{"compound": "CH3CH2CH2* → CH3CH2CH* + H* on Co/Si-terminated CoSi(100)", "method": "optB88-vdW//rev-vdW-DF2", "remark": "not checked against measurements", "ΔE_rxn (species adsorbed separately) [eV]": 0.46}
{"compound": "c-Si (Fd-3m) at a substitutional Ge doping level of 3.9×10²⁰ cm⁻³ (atomic fraction 0.781%)", "system": "periodic array of neutral dopants, at the undoped r2SCAN lattice, no spin-orbit coupling", "method": "LAK on r2SCAN geometries", "remark": "not checked against measurements", "v_doped/v_undoped (conduction band velocity, supercell folding corrected, at the filling level for one electron per dopant)": 1, "Bloch spectral weight of the unfolded CB where EF would lie if each dopant donated one electron [%]": 100, "site-projected CB weight on Ge (at the filling level for 1 electron/dopant) [%]": 0.9, "projected weight of the undoped conduction band on the atom to be replaced, at the level one electron per dopant would reach [%]": 0.8}
{"compound": "Cr(CO)6 adsorbed on hydroxylated anatase TiO2(001), with 4.7 terminal OH per nm²", "system": "coverage 0.78 per nm², intact", "method": "r2SCAN+rVV10", "remark": "the real surface's reconstruction is left out", "net atoms-in-molecules (Bader) charge on the adsorbate [e]": -0.01, "vacuum level shift ΔE_vac due to adsorption [eV]": -0.07}
{"compound": "reduced-density amorphous InGaZnO4 (ρ = 5.53 g cm⁻³)", "system": "Zn atom (bonded to 4 O; 3.53 Å from the defect) at an O vacancy (charge +2; the missing O was bonded to 1 In, 1 Ga and 1 Zn; nearest metals Zn at 2.4 Å, In at 2.5 Å, Ga at 2.7 Å, Zn at 3.0 Å and In at 3.2 Å)", "method": "r2SCAN", "remark": "such values missed their lab check; a learned potential made the glass", "⁶⁷Zn quadrupole coupling constant (C_Q) [MHz]": 28.7, "EFG asymmetry parameter η": 0.59}